Relaxed structures from a DFT study of NF3 adsorbed on hydroxylated bixbyite In2O3(111), with 3.4 bridging OH per nm²

They can include metastable forms and reference structures, such as a clean host or a free molecule. Learned potentials proposed many of the starting structures, and made any amorphous part.

A slab (F3H12In48NO78), relaxed in r2SCAN+rVV10 with the first 49 atoms held:
142
Lattice="14.3236 0 0 -7.1618 12.4046 0 0 0 28" pbc="T T F"
H 4.276 0.312 5.001
H 11.913 3.546 5
H 5.291 8.563 5
H 0.086 6.326 5.257
H -1.729 9.163 5.256
H 1.632 9.319 5.257
O 4.125 0.157 5.938
O 12.12 3.493 5.937
O 5.232 8.755 5.94
O -0.043 6.332 6.211
O 1.694 9.202 6.211
O -1.659 9.272 6.21
O 3.449 5.996 6.622
O -3.696 6.417 6.621
O 0.241 12.394 6.621
O 8.838 3.029 6.812
O 5.363 3.233 6.812
O 7.277 6.14 6.812
O 10.528 0.131 6.859
O 2.008 3.218 6.858
O 8.942 9.053 6.859
In -1.904 5.331 7.169
In 3.492 8.091 7.17
In -1.595 11.385 7.169
In 3.666 1.933 7.328
In 7.031 1.986 7.265
In 10.812 2.209 7.328
In 9.084 5.096 7.264
In 5.364 5.319 7.264
In 7 8.26 7.328
In -0.003 8.269 7.389
In 1.7 5.216 7.525
In -3.497 8.32 7.525
In 1.79 11.269 7.525
In 0.347 2.245 7.673
In -5.394 10.978 7.673
In 5.04 11.583 7.672
O 1.87 0.644 7.817
O 12.826 1.298 7.816
O 6.782 10.46 7.818
O -0.257 4.351 8.133
O 3.517 10.007 8.134
O -3.268 10.448 8.133
O 5.279 0.783 8.196
O 11.002 4.181 8.196
O 5.197 7.437 8.195
O -1.653 7.294 8.305
O 1.667 7.327 8.305
O -0.021 10.185 8.306
O 7.313 2.25 9.327
O 5.449 4.945 9.328
O 8.72 5.212 9.328
O 10.551 1.843 9.525
O 3.479 2.343 9.525
O 7.448 8.217 9.526
O 1.941 4.881 9.69
O -3.907 8.278 9.69
O 1.959 11.646 9.69
O 0.29 2.02 9.848
O -5.561 11.139 9.848
O 5.261 11.646 9.848
In 2.056 0.872 10.168
In 5.413 1.285 10.205
In 12.534 1.345 10.168
In 10.503 4.051 10.206
In 5.563 7.071 10.205
In 6.886 10.184 10.169
In -0.001 4.137 10.313
In -3.581 10.332 10.313
In 3.573 10.336 10.313
In 7.161 4.136 10.366
In 8.758 1.2 10.46
In 3.818 4.218 10.462
In 1.785 6.925 10.455
In 8.903 6.988 10.463
In -2.058 7.392 10.455
In 0.266 10.489 10.457
O -0.296 6.248 10.774
O 1.894 9.023 10.768
O -1.608 9.528 10.772
O -1.935 3.385 10.949
O 5.192 9.037 10.949
O -3.266 12.383 10.947
O 6.873 0.054 11.127
O 10.844 5.932 11.135
O 3.766 6.422 11.13
O 5.599 3.043 11.376
O 8.888 3.33 11.376
O 6.995 6.034 11.376
O 12.644 0.938 12.313
O 1.649 0.978 12.313
O 7.18 10.481 12.314
O 9.131 0.846 12.463
O 0.266 3.942 12.491
O 3.327 4.071 12.464
O 9.025 7.485 12.465
O -3.881 10.199 12.491
O 3.606 10.659 12.494
O 1.492 6.977 12.795
O -1.856 7.624 12.814
O 0.369 10.216 12.777
In 2.108 9.087 12.948
In -0.344 6.028 12.955
In -1.765 9.69 12.952
In -1.696 3.051 13.111
In 5.361 9.406 13.111
In -3.673 12.342 13.109
In 7.158 12.402 13.21
In 7.326 0.005 13.318
In 3.501 6.051 13.323
In 10.656 6.347 13.329
In 8.963 2.953 13.448
In 5.236 3.163 13.449
In 7.284 6.285 13.45
In 10.831 0.171 13.463
In 1.894 2.93 13.463
In 8.752 9.296 13.465
O -2.004 5.053 13.777
O 3.784 8.136 13.781
O -1.784 11.612 13.777
O 7.054 2.118 13.893
O 8.961 5.048 13.893
O 5.471 5.233 13.892
O 3.677 1.836 14.041
O 10.889 2.263 14.045
O 6.913 8.297 14.043
O 0.028 1.938 14.403
O -5.501 11.406 14.404
O 5.461 11.459 14.404
O 2.173 4.782 14.699
O -4.11 8.127 14.702
O 1.922 11.885 14.71
H -0.111 1.946 15.356
H 5.522 11.336 15.357
H -5.424 11.522 15.357
N 1.113 8.852 15.528
H 2.375 4.738 15.638
H -4.242 7.976 15.642
H 1.857 12.171 15.626
F 0.827 7.539 15.848
F -0.095 9.474 15.772
F 1.87 9.252 16.593

A slab (F3H12In48NO78), relaxed in r2SCAN+rVV10 with the first 49 atoms held:
142
Lattice="14.3236 0 0 -7.1618 12.4046 0 0 0 28" pbc="T T F"
H 4.276 0.312 5.001
H 11.913 3.546 5
H 5.291 8.563 5
H 0.086 6.326 5.257
H -1.729 9.163 5.256
H 1.632 9.319 5.257
O 4.125 0.157 5.938
O 12.12 3.493 5.937
O 5.232 8.755 5.94
O -0.043 6.332 6.211
O 1.694 9.202 6.211
O -1.659 9.272 6.21
O 3.449 5.996 6.622
O -3.696 6.417 6.621
O 0.241 12.394 6.621
O 8.838 3.029 6.812
O 5.363 3.233 6.812
O 7.277 6.14 6.812
O 10.528 0.131 6.859
O 2.008 3.218 6.858
O 8.942 9.053 6.859
In -1.904 5.331 7.169
In 3.492 8.091 7.17
In -1.595 11.385 7.169
In 3.666 1.933 7.328
In 7.031 1.986 7.265
In 10.812 2.209 7.328
In 9.084 5.096 7.264
In 5.364 5.319 7.264
In 7 8.26 7.328
In -0.003 8.269 7.389
In 1.7 5.216 7.525
In -3.497 8.32 7.525
In 1.79 11.269 7.525
In 0.347 2.245 7.673
In -5.394 10.978 7.673
In 5.04 11.583 7.672
O 1.87 0.644 7.817
O 12.826 1.298 7.816
O 6.782 10.46 7.818
O -0.257 4.351 8.133
O 3.517 10.007 8.134
O -3.268 10.448 8.133
O 5.279 0.783 8.196
O 11.002 4.181 8.196
O 5.197 7.437 8.195
O -1.653 7.294 8.305
O 1.667 7.327 8.305
O -0.021 10.185 8.306
O 7.313 2.243 9.329
O 5.451 4.943 9.326
O 8.717 5.209 9.327
O 10.551 1.843 9.526
O 3.48 2.342 9.525
O 7.449 8.217 9.525
O 1.941 4.882 9.69
O -3.908 8.28 9.69
O 1.958 11.646 9.69
O 0.29 2.021 9.848
O -5.56 11.14 9.848
O 5.262 11.647 9.848
In 2.056 0.873 10.168
In 5.415 1.28 10.206
In 12.535 1.346 10.169
In 10.501 4.048 10.205
In 5.565 7.071 10.204
In 6.886 10.185 10.168
In -0.001 4.139 10.312
In -3.581 10.333 10.313
In 3.573 10.337 10.313
In 7.16 4.132 10.366
In 8.759 1.197 10.464
In 3.819 4.217 10.459
In 1.786 6.926 10.456
In 8.902 6.985 10.461
In -2.061 7.393 10.455
In 0.266 10.487 10.455
O -0.297 6.249 10.767
O 1.891 9.029 10.772
O -1.606 9.533 10.775
O -1.934 3.386 10.949
O 5.193 9.038 10.947
O -3.266 12.384 10.949
O 6.874 0.044 11.135
O 10.838 5.929 11.131
O 3.769 6.421 11.126
O 5.599 3.039 11.375
O 8.886 3.326 11.377
O 6.994 6.031 11.376
O 12.645 0.942 12.314
O 1.649 0.982 12.313
O 7.181 10.484 12.312
O 9.129 0.843 12.466
O 0.264 3.949 12.493
O 3.326 4.071 12.462
O 9.021 7.485 12.464
O -3.883 10.2 12.491
O 3.608 10.662 12.491
O 1.498 6.973 12.776
O -1.868 7.62 12.795
O 0.366 10.196 12.814
In -0.349 6.032 12.948
In 2.109 9.085 12.952
In -1.772 9.685 12.955
In -1.699 3.056 13.111
In 5.36 9.411 13.109
In -3.675 12.344 13.111
In 14.32 0.001 13.209
In 7.328 -0.001 13.329
In 3.5 6.054 13.317
In 10.649 6.343 13.324
In 8.959 2.95 13.45
In 5.235 3.163 13.447
In 7.28 6.285 13.448
In 10.833 0.174 13.465
In 1.892 2.935 13.463
In 8.75 9.296 13.462
O -2.01 5.056 13.781
O 3.784 8.14 13.777
O -1.787 11.61 13.777
O 7.05 2.116 13.893
O 8.955 5.047 13.892
O 5.466 5.233 13.892
O 3.674 1.839 14.045
O 10.888 2.265 14.043
O 6.91 8.299 14.041
O 0.029 1.942 14.403
O -5.501 11.409 14.403
O 5.464 11.462 14.404
O 2.168 4.794 14.709
O -4.11 8.128 14.699
O 1.928 11.896 14.701
H -0.109 1.951 15.356
H 5.527 11.338 15.357
H -5.425 11.526 15.356
N -0.052 6.985 15.532
H 2.447 4.707 15.626
H -4.247 7.976 15.638
H 1.865 12.084 15.642
F 1.093 7.712 15.788
F -1.043 7.891 15.855
F -0.093 6.12 16.589

A slab (F3H12In48NO78), relaxed in r2SCAN+rVV10 with the first 49 atoms held:
142
Lattice="14.3236 0 0 -7.1618 12.4046 0 0 0 28" pbc="T T F"
H 4.276 0.312 5.001
H 11.913 3.546 5
H 5.291 8.563 5
H 0.086 6.326 5.257
H -1.729 9.163 5.256
H 1.632 9.319 5.257
O 4.125 0.157 5.938
O 12.12 3.493 5.937
O 5.232 8.755 5.94
O -0.043 6.332 6.211
O 1.694 9.202 6.211
O -1.659 9.272 6.21
O 3.449 5.996 6.622
O -3.696 6.417 6.621
O 0.241 12.394 6.621
O 8.838 3.029 6.812
O 5.363 3.233 6.812
O 7.277 6.14 6.812
O 10.528 0.131 6.859
O 2.008 3.218 6.858
O 8.942 9.053 6.859
In -1.904 5.331 7.169
In 3.492 8.091 7.17
In -1.595 11.385 7.169
In 3.666 1.933 7.328
In 7.031 1.986 7.265
In 10.812 2.209 7.328
In 9.084 5.096 7.264
In 5.364 5.319 7.264
In 7 8.26 7.328
In -0.003 8.269 7.389
In 1.7 5.216 7.525
In -3.497 8.32 7.525
In 1.79 11.269 7.525
In 0.347 2.245 7.673
In -5.394 10.978 7.673
In 5.04 11.583 7.672
O 1.87 0.644 7.817
O 12.826 1.298 7.816
O 6.782 10.46 7.818
O -0.257 4.351 8.133
O 3.517 10.007 8.134
O -3.268 10.448 8.133
O 5.279 0.783 8.196
O 11.002 4.181 8.196
O 5.197 7.437 8.195
O -1.653 7.294 8.305
O 1.667 7.327 8.305
O -0.021 10.185 8.306
O 7.313 2.245 9.328
O 5.447 4.945 9.328
O 8.718 5.21 9.328
O 10.55 1.843 9.525
O 3.479 2.342 9.525
O 7.448 8.216 9.525
O 1.94 4.883 9.69
O -3.907 8.279 9.69
O 1.959 11.645 9.69
O 0.291 2.021 9.848
O -5.559 11.139 9.848
O 5.262 11.647 9.847
In 2.056 0.872 10.168
In 5.415 1.281 10.206
In 12.535 1.345 10.168
In 10.501 4.049 10.206
In 5.561 7.071 10.205
In 6.887 10.185 10.168
In 0 4.138 10.313
In -3.58 10.332 10.313
In 3.574 10.337 10.313
In 7.159 4.133 10.365
In 8.759 1.198 10.463
In 3.817 4.216 10.461
In 1.785 6.927 10.455
In 8.902 6.987 10.46
In -2.058 7.392 10.456
In 0.267 10.488 10.456
O -0.293 6.251 10.775
O 1.892 9.026 10.775
O -1.604 9.53 10.774
O -1.934 3.386 10.947
O 5.192 9.038 10.947
O -3.265 12.383 10.948
O 6.875 0.047 11.133
O 10.841 5.931 11.132
O 3.762 6.424 11.132
O 5.598 3.04 11.375
O 8.886 3.329 11.375
O 6.991 6.031 11.374
O 12.647 0.941 12.311
O 1.65 0.979 12.311
O 7.183 10.485 12.31
O 9.131 0.846 12.464
O 0.266 3.945 12.49
O 3.324 4.07 12.461
O 9.018 7.484 12.462
O -3.88 10.196 12.491
O 3.609 10.663 12.491
O 1.489 6.98 12.807
O -1.865 7.623 12.808
O 0.37 10.205 12.807
In -0.348 6.031 12.955
In 2.11 9.088 12.956
In -1.766 9.688 12.954
In -1.694 3.053 13.109
In 5.361 9.414 13.109
In -3.673 12.341 13.11
In 14.322 0 13.209
In 7.329 0.005 13.328
In 3.497 6.051 13.325
In 10.652 6.345 13.327
In 8.964 2.952 13.449
In 5.233 3.163 13.448
In 7.286 6.289 13.443
In 10.835 0.175 13.464
In 1.893 2.93 13.463
In 8.751 9.296 13.464
O -2.005 5.054 13.775
O 3.785 8.14 13.776
O -1.784 11.612 13.775
O 7.053 2.121 13.893
O 8.963 5.046 13.892
O 5.466 5.233 13.894
O 3.677 1.836 14.041
O 10.892 2.266 14.042
O 6.91 8.305 14.043
O 0.03 1.939 14.403
O -5.498 11.407 14.402
O 5.464 11.462 14.403
O 2.178 4.779 14.7
O -4.121 8.12 14.706
O 1.929 11.901 14.7
H -0.108 1.947 15.356
H 5.527 11.338 15.356
H -5.42 11.52 15.355
H 2.368 4.741 15.641
H -4.3 7.941 15.633
H 1.866 12.089 15.641
N 7.132 6.115 16.189
F 7.115 4.833 16.676
F 6 6.653 16.739
F 8.132 6.702 16.959

A slab (F3H12In48NO78), relaxed in r2SCAN+rVV10 with the first 49 atoms held:
142
Lattice="14.3236 0 0 -7.1618 12.4046 0 0 0 28" pbc="T T F"
H 4.276 0.312 5.001
H 11.913 3.546 5
H 5.291 8.563 5
H 0.086 6.326 5.257
H -1.729 9.163 5.256
H 1.632 9.319 5.257
O 4.125 0.157 5.938
O 12.12 3.493 5.937
O 5.232 8.755 5.94
O -0.043 6.332 6.211
O 1.694 9.202 6.211
O -1.659 9.272 6.21
O 3.449 5.996 6.622
O -3.696 6.417 6.621
O 0.241 12.394 6.621
O 8.838 3.029 6.812
O 5.363 3.233 6.812
O 7.277 6.14 6.812
O 10.528 0.131 6.859
O 2.008 3.218 6.858
O 8.942 9.053 6.859
In -1.904 5.331 7.169
In 3.492 8.091 7.17
In -1.595 11.385 7.169
In 3.666 1.933 7.328
In 7.031 1.986 7.265
In 10.812 2.209 7.328
In 9.084 5.096 7.264
In 5.364 5.319 7.264
In 7 8.26 7.328
In -0.003 8.269 7.389
In 1.7 5.216 7.525
In -3.497 8.32 7.525
In 1.79 11.269 7.525
In 0.347 2.245 7.673
In -5.394 10.978 7.673
In 5.04 11.583 7.672
O 1.87 0.644 7.817
O 12.826 1.298 7.816
O 6.782 10.46 7.818
O -0.257 4.351 8.133
O 3.517 10.007 8.134
O -3.268 10.448 8.133
O 5.279 0.783 8.196
O 11.002 4.181 8.196
O 5.197 7.437 8.195
O -1.653 7.294 8.305
O 1.667 7.327 8.305
O -0.021 10.185 8.306
O 7.313 2.248 9.328
O 5.449 4.945 9.327
O 8.718 5.211 9.328
O 10.55 1.843 9.525
O 3.479 2.343 9.525
O 7.448 8.217 9.525
O 1.94 4.882 9.691
O -3.907 8.279 9.69
O 1.959 11.646 9.69
O 0.29 2.021 9.848
O -5.56 11.139 9.848
O 5.262 11.647 9.847
In 2.056 0.872 10.168
In 5.413 1.284 10.205
In 12.535 1.345 10.167
In 10.501 4.049 10.206
In 5.563 7.071 10.204
In 6.886 10.184 10.168
In -0.001 4.138 10.313
In -3.581 10.331 10.313
In 3.573 10.336 10.312
In 7.16 4.134 10.366
In 8.758 1.199 10.461
In 3.818 4.217 10.461
In 1.786 6.927 10.456
In 8.902 6.987 10.461
In -2.059 7.392 10.456
In 0.267 10.489 10.455
O -0.295 6.25 10.775
O 1.894 9.025 10.771
O -1.606 9.528 10.774
O -1.935 3.385 10.947
O 5.192 9.037 10.948
O -3.266 12.383 10.948
O 6.873 0.051 11.129
O 10.841 5.93 11.133
O 3.766 6.423 11.13
O 5.598 3.042 11.375
O 8.887 3.329 11.376
O 6.993 6.032 11.376
O 12.645 0.94 12.312
O 1.649 0.978 12.312
O 7.181 10.482 12.313
O 9.13 0.846 12.464
O 0.264 3.944 12.491
O 3.325 4.071 12.463
O 9.022 7.484 12.463
O -3.88 10.197 12.492
O 3.608 10.663 12.49
O 1.493 6.979 12.798
O -1.864 7.621 12.815
O 0.37 10.213 12.787
In -0.346 6.026 12.956
In 2.106 9.09 12.952
In -1.764 9.687 12.953
In -1.699 3.051 13.109
In 5.359 9.41 13.11
In -3.673 12.341 13.11
In 7.158 12.403 13.209
In 7.327 0.005 13.322
In 3.497 6.054 13.321
In 10.649 6.343 13.326
In 8.961 2.951 13.449
In 5.234 3.164 13.448
In 7.28 6.285 13.448
In 10.832 0.173 13.464
In 1.893 2.929 13.461
In 8.75 9.295 13.462
O -2.011 5.049 13.776
O 3.779 8.142 13.779
O -1.783 11.609 13.777
O 7.05 2.119 13.891
O 8.956 5.048 13.894
O 5.465 5.235 13.892
O 3.676 1.836 14.041
O 10.888 2.263 14.045
O 6.91 8.298 14.04
O 0.028 1.938 14.403
O -5.5 11.406 14.403
O 5.462 11.46 14.403
O 2.166 4.782 14.7
O -4.119 8.125 14.705
O 1.925 11.889 14.697
H -0.11 1.943 15.356
F 0.011 8.539 15.369
H 5.524 11.335 15.356
H -5.423 11.521 15.355
N -0.237 7.175 15.538
H 2.39 4.726 15.633
H -4.276 7.965 15.64
H 1.86 12.08 15.637
F -1.426 7.186 16.21
F 0.657 6.849 16.522

A slab (F3H12In48NO78), relaxed in r2SCAN+rVV10 with the first 49 atoms held:
142
Lattice="14.3236 0 0 -7.1618 12.4046 0 0 0 28" pbc="T T F"
H 4.276 0.312 5.001
H 11.913 3.546 5
H 5.291 8.563 5
H 0.086 6.326 5.257
H -1.729 9.163 5.256
H 1.632 9.319 5.257
O 4.125 0.157 5.938
O 12.12 3.493 5.937
O 5.232 8.755 5.94
O -0.043 6.332 6.211
O 1.694 9.202 6.211
O -1.659 9.272 6.21
O 3.449 5.996 6.622
O -3.696 6.417 6.621
O 0.241 12.394 6.621
O 8.838 3.029 6.812
O 5.363 3.233 6.812
O 7.277 6.14 6.812
O 10.528 0.131 6.859
O 2.008 3.218 6.858
O 8.942 9.053 6.859
In -1.904 5.331 7.169
In 3.492 8.091 7.17
In -1.595 11.385 7.169
In 3.666 1.933 7.328
In 7.031 1.986 7.265
In 10.812 2.209 7.328
In 9.084 5.096 7.264
In 5.364 5.319 7.264
In 7 8.26 7.328
In -0.003 8.269 7.389
In 1.7 5.216 7.525
In -3.497 8.32 7.525
In 1.79 11.269 7.525
In 0.347 2.245 7.673
In -5.394 10.978 7.673
In 5.04 11.583 7.672
O 1.87 0.644 7.817
O 12.826 1.298 7.816
O 6.782 10.46 7.818
O -0.257 4.351 8.133
O 3.517 10.007 8.134
O -3.268 10.448 8.133
O 5.279 0.783 8.196
O 11.002 4.181 8.196
O 5.197 7.437 8.195
O -1.653 7.294 8.305
O 1.667 7.327 8.305
O -0.021 10.185 8.306
O 7.313 2.246 9.328
O 5.448 4.945 9.328
O 8.718 5.211 9.328
O 10.55 1.843 9.525
O 3.48 2.343 9.525
O 7.448 8.216 9.525
O 1.941 4.883 9.69
O -3.907 8.278 9.69
O 1.959 11.645 9.691
O 0.29 2.021 9.847
O -5.56 11.138 9.848
O 5.262 11.647 9.847
In 2.057 0.872 10.167
In 5.415 1.282 10.206
In 12.535 1.346 10.167
In 10.501 4.049 10.206
In 5.562 7.071 10.206
In 6.886 10.184 10.169
In 0 4.139 10.312
In -3.581 10.331 10.312
In 3.574 10.336 10.313
In 7.159 4.134 10.366
In 8.759 1.198 10.463
In 3.817 4.217 10.462
In 1.785 6.927 10.455
In 8.902 6.987 10.462
In -2.059 7.391 10.455
In 0.266 10.487 10.456
O -0.293 6.251 10.774
O 1.892 9.026 10.774
O -1.606 9.529 10.774
O -1.934 3.387 10.947
O 5.192 9.037 10.948
O -3.264 12.382 10.946
O 6.875 0.047 11.132
O 10.841 5.93 11.133
O 3.763 6.424 11.132
O 5.598 3.041 11.375
O 8.887 3.329 11.375
O 6.993 6.032 11.375
O 12.645 0.943 12.311
O 1.652 0.977 12.308
O 7.179 10.484 12.313
O 9.131 0.847 12.465
O 0.266 3.946 12.489
O 3.326 4.072 12.463
O 9.022 7.485 12.464
O -3.883 10.198 12.489
O 3.609 10.663 12.491
O 1.488 6.98 12.806
O -1.865 7.621 12.807
O 0.366 10.202 12.802
In -0.348 6.03 12.954
In 2.108 9.09 12.955
In -1.77 9.686 12.954
In -1.693 3.053 13.108
In 5.36 9.412 13.111
In -3.674 12.342 13.108
In 14.321 0.002 13.208
In 7.326 0.003 13.325
In 3.498 6.053 13.327
In 10.651 6.345 13.327
In 8.961 2.951 13.447
In 5.234 3.164 13.448
In 7.282 6.286 13.449
In 10.834 0.173 13.464
In 1.893 2.93 13.463
In 8.749 9.296 13.464
O -2.006 5.053 13.778
O 3.783 8.141 13.776
O -1.786 11.61 13.775
O 7.052 2.119 13.892
O 8.958 5.047 13.893
O 5.468 5.234 13.891
O 3.677 1.836 14.039
O 10.891 2.267 14.045
O 6.91 8.298 14.04
O 0.036 1.94 14.394
O -5.501 11.407 14.402
O 5.461 11.47 14.405
O 2.176 4.781 14.699
O -4.114 8.126 14.7
O 1.919 11.89 14.691
H -0.092 1.919 15.348
H 5.524 11.367 15.361
H -5.428 11.524 15.355
H 2.372 4.74 15.639
H -4.244 7.98 15.641
H 1.847 12.049 15.636
F 11.012 0.813 16.759
N 11.851 1.874 17.017
F 13.099 1.213 17.079
F 11.609 2.102 18.348

A slab (F3H12In48NO78), relaxed in r2SCAN+rVV10 with the first 49 atoms held:
142
Lattice="14.3236 0 0 -7.1618 12.4046 0 0 0 28" pbc="T T F"
H 4.276 0.312 5.001
H 11.913 3.546 5
H 5.291 8.563 5
H 0.086 6.326 5.257
H -1.729 9.163 5.256
H 1.632 9.319 5.257
O 4.125 0.157 5.938
O 12.12 3.493 5.937
O 5.232 8.755 5.94
O -0.043 6.332 6.211
O 1.694 9.202 6.211
O -1.659 9.272 6.21
O 3.449 5.996 6.622
O -3.696 6.417 6.621
O 0.241 12.394 6.621
O 8.838 3.029 6.812
O 5.363 3.233 6.812
O 7.277 6.14 6.812
O 10.528 0.131 6.859
O 2.008 3.218 6.858
O 8.942 9.053 6.859
In -1.904 5.331 7.169
In 3.492 8.091 7.17
In -1.595 11.385 7.169
In 3.666 1.933 7.328
In 7.031 1.986 7.265
In 10.812 2.209 7.328
In 9.084 5.096 7.264
In 5.364 5.319 7.264
In 7 8.26 7.328
In -0.003 8.269 7.389
In 1.7 5.216 7.525
In -3.497 8.32 7.525
In 1.79 11.269 7.525
In 0.347 2.245 7.673
In -5.394 10.978 7.673
In 5.04 11.583 7.672
O 1.87 0.644 7.817
O 12.826 1.298 7.816
O 6.782 10.46 7.818
O -0.257 4.351 8.133
O 3.517 10.007 8.134
O -3.268 10.448 8.133
O 5.279 0.783 8.196
O 11.002 4.181 8.196
O 5.197 7.437 8.195
O -1.653 7.294 8.305
O 1.667 7.327 8.305
O -0.021 10.185 8.306
O 7.328 2.256 9.333
O 5.492 4.967 9.337
O 8.739 5.218 9.359
O 10.535 1.838 9.527
O 3.485 2.375 9.504
O 7.469 8.21 9.555
O 1.954 4.893 9.685
O -3.907 8.261 9.706
O 1.942 11.622 9.693
O 0.291 2.023 9.832
O -5.565 11.154 9.825
O 5.251 11.641 9.838
In 2.064 0.887 10.145
In 12.536 1.338 10.141
In 5.427 1.303 10.2
In 10.484 4.022 10.213
In 5.582 7.082 10.198
In 6.894 10.194 10.166
In 0.009 4.139 10.29
In 3.56 10.329 10.309
In -3.558 10.358 10.279
In 7.19 4.138 10.395
In 8.748 1.168 10.465
In 3.837 4.236 10.452
In 1.795 6.932 10.452
In 8.924 6.999 10.547
In -2.038 7.404 10.46
In 0.223 10.454 10.489
O -0.286 6.245 10.77
O 1.877 9.025 10.788
O -1.638 9.508 10.839
O 3.902 0.025 10.909
O -1.93 3.38 10.916
O 5.196 9.043 10.943
O 6.864 0.029 11.11
O 3.784 6.432 11.122
O 10.837 5.917 11.152
O 5.6 3.072 11.361
O 7.036 6.075 11.4
O 8.893 3.305 11.452
O 12.661 0.906 12.271
O 1.645 1.011 12.277
O -3.981 10.281 12.341
O 7.183 10.487 12.303
O 0.302 3.926 12.44
O 9.112 0.757 12.459
O 3.351 4.093 12.466
O 3.598 10.651 12.486
O 9.08 7.411 12.675
O 1.514 6.973 12.79
O -1.824 7.559 12.821
O 0.301 10.146 12.854
In -1.654 2.991 13.05
In -0.291 5.985 12.951
In 2.082 9.096 12.973
In 5.358 9.449 13.101
In -1.991 9.626 13.124
In -3.694 12.374 13.069
In 0.013 0.006 13.185
In 3.497 6.069 13.318
In -3.521 6.299 13.296
In 0.109 12.305 13.31
In 1.903 2.939 13.445
In 5.22 3.159 13.435
In 10.843 0.139 13.462
In 8.903 2.71 13.511
In 7.187 6.408 13.454
In 8.81 9.372 13.492
F 8.773 4.928 13.731
O -1.853 11.609 13.748
O 6.949 2.003 13.804
O -1.939 4.955 13.763
O 3.794 8.151 13.765
O 5.485 5.251 13.894
O 3.654 1.856 14.038
O 10.927 2.23 13.979
O 6.936 8.389 14.071
O 0.02 1.951 14.374
O -5.51 11.492 14.371
O 5.467 11.462 14.393
O -3.666 9.131 14.635
O 2.135 4.808 14.672
O 1.927 11.903 14.703
H -3.636 8.341 15.198
H -0.125 1.946 15.325
F 10.369 6.515 15.299
H 5.531 11.323 15.344
H -5.359 11.559 15.319
H 2.287 4.781 15.621
H 1.858 12.102 15.641
F 8.864 3.1 15.684
O 11.056 3.998 16.156
N 10.038 4.382 16.286

A slab (F3H12In48NO78), relaxed in r2SCAN+rVV10 with the first 49 atoms held:
142
Lattice="14.3236 0 0 -7.1618 12.4046 0 0 0 28" pbc="T T F"
H 4.276 0.312 5.001
H 11.913 3.546 5
H 5.291 8.563 5
H 0.086 6.326 5.257
H -1.729 9.163 5.256
H 1.632 9.319 5.257
O 4.125 0.157 5.938
O 12.12 3.493 5.937
O 5.232 8.755 5.94
O -0.043 6.332 6.211
O 1.694 9.202 6.211
O -1.659 9.272 6.21
O 3.449 5.996 6.622
O -3.696 6.417 6.621
O 0.241 12.394 6.621
O 8.838 3.029 6.812
O 5.363 3.233 6.812
O 7.277 6.14 6.812
O 10.528 0.131 6.859
O 2.008 3.218 6.858
O 8.942 9.053 6.859
In -1.904 5.331 7.169
In 3.492 8.091 7.17
In -1.595 11.385 7.169
In 3.666 1.933 7.328
In 7.031 1.986 7.265
In 10.812 2.209 7.328
In 9.084 5.096 7.264
In 5.364 5.319 7.264
In 7 8.26 7.328
In -0.003 8.269 7.389
In 1.7 5.216 7.525
In -3.497 8.32 7.525
In 1.79 11.269 7.525
In 0.347 2.245 7.673
In -5.394 10.978 7.673
In 5.04 11.583 7.672
O 1.87 0.644 7.817
O 12.826 1.298 7.816
O 6.782 10.46 7.818
O -0.257 4.351 8.133
O 3.517 10.007 8.134
O -3.268 10.448 8.133
O 5.279 0.783 8.196
O 11.002 4.181 8.196
O 5.197 7.437 8.195
O -1.653 7.294 8.305
O 1.667 7.327 8.305
O -0.021 10.185 8.306
O 7.311 2.243 9.324
O 5.426 4.931 9.325
O 8.722 5.216 9.32
O 10.545 1.85 9.517
O 3.483 2.345 9.537
O 7.445 8.226 9.509
O 1.932 4.877 9.724
O -3.908 8.265 9.683
O 1.953 11.653 9.679
O 5.264 11.64 9.828
O 0.29 2.046 9.87
O -5.559 11.16 9.858
In 12.529 1.341 10.121
In 2.056 0.902 10.212
In 5.414 1.282 10.204
In 10.482 4.059 10.201
In 5.555 7.063 10.204
In 6.887 10.187 10.164
In 7.154 4.14 10.338
In -0.016 4.176 10.329
In -3.58 10.323 10.31
In 3.579 10.345 10.302
In 8.883 6.997 10.445
In 8.753 1.193 10.46
In 3.808 4.195 10.53
In 1.812 6.937 10.458
In -2.072 7.364 10.456
In 0.267 10.476 10.46
O 1.917 9.045 10.736
O -0.307 6.26 10.812
O -1.609 9.492 10.786
O -1.944 3.399 10.928
O 5.2 9.033 10.949
O -3.273 12.383 10.953
O 6.858 0.04 11.13
O 10.808 5.929 11.18
O 3.798 6.351 11.154
O 5.612 3.051 11.366
O 8.879 3.325 11.358
O 7.003 6.035 11.358
O 12.63 0.895 12.231
O 7.183 10.53 12.299
O 1.713 1.1 12.406
O 8.949 7.582 12.425
O 9.122 0.824 12.451
O -3.884 10.176 12.471
O 3.62 10.676 12.469
O 3.349 3.937 12.576
O 0.124 4.048 12.597
O 1.585 7.032 12.661
O -1.91 7.549 12.829
O 0.372 10.174 12.769
In 2.135 9.109 12.943
In 12.596 2.939 13.022
In -0.259 6.162 13.042
In -1.757 9.627 12.967
In 5.359 9.452 13.115
In -3.657 12.28 13.091
In 0.019 0.049 13.187
In 10.52 6.492 13.334
In 0.156 12.398 13.327
In 8.97 2.981 13.428
In 5.358 3.245 13.435
In 3.511 6.08 13.355
In 7.255 6.356 13.433
In 10.816 0.16 13.463
In 8.708 9.376 13.476
In 1.743 3.108 13.629
O 8.922 5.1 13.847
O 3.807 8.175 13.776
O -1.767 11.531 13.763
O 7.111 2.139 13.88
O -2.296 4.927 13.894
O 5.486 5.289 13.872
O 10.875 2.265 13.995
O 4.2 1.619 14.099
O 6.899 8.353 14.056
F -0.289 1.926 14.298
O -5.483 11.479 14.372
O 5.478 11.512 14.374
O 2.254 4.953 14.7
O -4.153 8.245 14.667
O 1.915 11.87 14.669
H 3.554 1.78 14.832
F -0.088 6.322 15.046
H 1.542 5.44 15.149
F 2.086 2.003 15.319
N -2.29 4.804 15.299
H 5.557 11.454 15.332
H -5.42 11.745 15.298
H -4.187 8.097 15.616
H 1.854 11.929 15.627
O -2.976 5.616 15.803
